Simulation summary

1. Heusler Co2SnTi (Fm-3m, No. 225): r2SCAN density 8.50 g/cm³, energy above competing phases -68 meV/atom, cohesive energy 4.72 eV/atom, states at Fermi level 0.21 per eV per atom [lab value: density = 8.49 g/cm³ (AlCu2Mn type, X-ray density)]
2. triclinic Ag(C4H6N2S)(NO3) (P-1, No. 2): r2SCAN+rVV10 density 2.51 g/cm³, energy above competing phases 458 meV/atom, cohesive energy 4.24 eV/atom
3. tetragonal RuY2 (I4/mcm, No. 140): r2SCAN density 6.32 g/cm³, energy above competing phases 30 meV/atom, cohesive energy 5.14 eV/atom, states at Fermi level 0.62 per eV per atom
4. TiNbAl6 (P4/mmm): r2SCAN density 4.00 g/cm³, energy above competing phases 7 meV/atom, cohesive energy 4.54 eV/atom, states at Fermi level 0.26 per eV per atom
5. tetragonal Au2BiCd (P4/mmm, No. 123): r2SCAN density 13.77 g/cm³, energy above competing phases 118 meV/atom, cohesive energy 2.56 eV/atom, states at Fermi level 0.36 per eV per atom
6. monoclinic Cu2GeHgSTe3 (Cm, No. 8): r2SCAN density 6.44 g/cm³, energy above competing phases 38 meV/atom, cohesive energy 2.92 eV/atom
7. monoclinic CuHg2InSe4 (Cm, No. 8): r2SCANh density 6.94 g/cm³, energy above competing phases 22 meV/atom
8. triclinic Hf15O32Si (P1, No. 1): r2SCAN density 10.01 g/cm³, energy above competing phases 67 meV/atom, cohesive energy 7.67 eV/atom
9. rhombohedral B6Ba2MgO12 (R-3, No. 148): r2SCAN+rVV10 density 3.92 g/cm³, energy above competing phases 11 meV/atom, cohesive energy 6.63 eV/atom
10. orthorhombic Cu2S2SeSn (Cmc2_1, No. 36): r2SCAN+rVV10 density 5.19 g/cm³, energy above competing phases 34 meV/atom, cohesive energy 3.80 eV/atom
11. monoclinic BeHg17Mg18S36 (C2, No. 5): r2SCAN density 4.84 g/cm³, energy above competing phases 43 meV/atom, cohesive energy 3.01 eV/atom
12. cubic CInSm3 (Pm-3m, No. 221): r2SCAN density 7.47 g/cm³, energy above competing phases -79 meV/atom, states at Fermi level 0.20 per eV per atom